Calculations on interstitial Ta in amorphous W4N (relaxation started from the biggest holes in the network, averaged over sites) with DFT (r2SCAN) (remark: this method missed its lab check; a learned potential made the glass; single hops understate the barrier to diffusion) yield a minimum migration energy for one hop of 2.82 eV and a solution energy at the easiest hop's saddle against bulk Ta of 3.13 eV.

With DFT (r2SCAN), we obtain for interstitial Ru in amorphous Ru72B28 (relaxation started from the biggest holes in the network, averaged over sites) (remark: this method missed its lab check; a learned potential made the glass; other atoms move most in some hops; a lower path may be missing; single hops understate the barrier to diffusion) a minimum migration energy for one hop of 1.79 eV.

Calculations on interstitial Ag in amorphous Ta75Si25 (relaxation started from the biggest holes in the network, averaged over sites) with DFT (r2SCAN) (remark: this method missed its lab check; a learned potential made the glass; some hops end in hardly any well; some hops don't start from their lowest state; single hops understate the barrier to diffusion) yield a minimum migration energy for one hop of 1.10 eV and a solution energy at the easiest hop's saddle against bulk Ag of 3.50 eV.

Calculations on interstitial Ru in amorphous Ti35Al15N50 (relaxation started from the biggest holes in the network, averaged over sites) with PBEsol on r²SCAN geometries (remark: the same calculation in r2SCAN missed its lab check; a learned potential made the glass; single hops understate the barrier to diffusion) yield a minimum migration energy for one hop of 1.33 eV and a solution energy at the easiest hop's saddle against bulk Ru of 2.45 eV.